First-principles data

Calculations on HfTa2TiSi4 [Pmm2] with revTPSS yield a density of states within about 0.2 eV of the Fermi energy of 0.404 states/eV per atom.
With MACE-MPA-0 (machine-learned potential), we obtain for Fe2Co4InSb [R-3m, rhombohedral] (+2.25% shear strain between [11-20] and [1-100]) an E_strained − E_unstrained of 1.729 meV/atom and a shearing stress of 1.856 GPa.